Simulation summary

## gas-phase ion-pair formation e⁻ + TaCl3(OiPr)2 → TaCl3(OiPr)⁻ + OiPr⁺ (rearranged) + e⁻
PBE0-D3(BJ)//ωB97X-D3(BJ) results
remark: not checked against measurements
thermochemical onset at 0 K: 8.51 eV